{"compound": "amorphous 2:1:3 indium-gallium-zinc oxide", "system": "24 In atoms, pristine, quenched model 6", "method": "r2SCAN meta-GGA", "remark": "such values missed their lab check, which had only other elements; a learned potential made the glass", "mean absolute ¹¹⁵In quadrupolar coupling constant C_Q over all sites [MHz]": 204, "mean indium-115 quadrupolar coupling magnitude C_Q for the 7 atoms with 5 oxygen nearest neighbours [MHz]": 223, "mean indium-115 quadrupolar coupling magnitude C_Q for the 16 atoms with 6 oxygen nearest neighbours [MHz]": 187}
{"compound": "amorphous 1:3:2 indium-gallium-zinc oxide", "system": "12 In atoms, pristine, quenched model 8", "method": "HSE06 on r2SCAN geometries", "remark": "such values missed their lab check, which had only other elements; a learned potential made the glass", "mean absolute ¹¹⁵In quadrupolar coupling constant C_Q over all sites [MHz]": 217, "mean indium-115 quadrupolar coupling magnitude C_Q for the 4 atoms with 5 oxygen nearest neighbours [MHz]": 234, "mean indium-115 quadrupolar coupling magnitude C_Q for the 8 atoms with 6 oxygen nearest neighbours [MHz]": 209}
{"compound": "amorphous indium zinc oxide with an atomic In:Zn ratio of 1:2", "system": "24 In atoms, pristine, quenched model 7", "method": "HSE06 on r2SCAN geometries", "remark": "such values missed their lab check, which had only other elements; a learned potential made the glass", "mean absolute ¹¹⁵In quadrupolar coupling constant C_Q over all sites [MHz]": 201, "mean indium-115 quadrupolar coupling magnitude C_Q for the 8 atoms with 5 oxygen nearest neighbours [MHz]": 200, "mean indium-115 quadrupolar coupling magnitude C_Q for the 16 atoms with 6 oxygen nearest neighbours [MHz]": 202}